ωB97X-D3(BJ) gives the transition state of the gas-phase silylation SiBr4 + Si2H6 → SiH3SiBr3 + SiH3Br (singlet path) a Si-Br distance (forming bond) of 2.65 Å and a Si-Br Mayer bond order (forming bond) of 0.46.
ωB97X-D3(BJ) gives the gas-phase protolysis SiBr4 + N2H4 → SiBr3NHNH2 + HBr a Si-Br distance (reacting bond in the first reactant) of 2.18 Å, a Si-Br Mayer bond order (reacting bond in the first reactant) of 1.26, a Hirshfeld charge on the Si in the first reactant of 0.25 e, a H-N distance (reacting bond in the second reactant) of 1.02 Å and a H-N Mayer bond order (reacting bond in the second reactant) of 0.99.
ωB97X-D3(BJ) gives the gas-phase reaction between SiBr4 and SiH3 yielding SiBr3 and SiH3Br by abstraction a Si-Br distance (new bond in the second product) of 2.21 Å, a Si-Br Mayer bond order (new bond in the second product) of 1.13 and a Hirshfeld charge on the Si in the second product of 0.31 e.
PBE0-D3(BJ) predicts that gaseous SiBr has a Si-Br distance (centre to ligand) of 2.229 Å, an intrinsic atomic orbital charge on the central Si of 0.19 e and a Bader charge on the central Si of 0.69 e.
ωB97X-D3(BJ) predicts that gaseous SiBr(OMe)⁺ (doublet, cation of: bromo(methoxo)silicon) has a Si-Br distance of 2.130 Å, a Si-O distance of 1.557 Å and a Br-Si-O angle of 119 degrees.
B3LYP-D4/C-PCM predicts that the first transition state in the aqueous cleavage of the Si-Br bond of Si(SiH3)3-Br (a cluster model of silicon after a halogen's etch) by HF (3 further explicit waters, etchant at 1 mol/L, associative path; at this point: Si-F forms and 2 H transfers) has a Si-Br distance (bond to the leaving group) of 2.398 Å, a magnitude of the imaginary frequency of 141 cm-1, a Si-F distance (forming bond) of 2.476 Å and an angle between the forming bond and the bond to the leaving group of 178 degrees.
B3LYP-D4/C-PCM gives the intermediate in the aqueous cleavage of the Si-Br bond of Si(SiH3)3-Br (a cluster model of silicon after a halogen's etch) by water (helped by H3PO4) (3 further explicit waters, etchant at 1 mol/L, associative path; at this point: adduct) a Si-Br distance (bond to the leaving group) of 2.796 Å, a Si-O distance (new bond) of 1.892 Å and an angle between the new bond and the bond to the leaving group of 177 degrees.
B3LYP-D4/C-PCM predicts that the intermediate in the aqueous cleavage of the Si-Br bond of SiH3-Br by water (3 further explicit waters, in pure water, associative path; at this point: adduct) has a Si-Br distance (bond to the leaving group) of 2.684 Å, a Si-O distance (new bond) of 1.855 Å and an angle between the new bond and the bond to the leaving group of 177 degrees.